{"compound": "planar-constrained hexagonal h-ZnO with 8.33% of the cations replaced by Be", "system": "wz (0001) in-plane lattice, ε∥ = +3%, 1 SQS, Zn₄₄Be₄O₄₈", "method": "r2SCAN", "remark": "not checked against measurements", "total energy difference with respect to the wurtzite-phase film [meV per formula unit]": 129.7}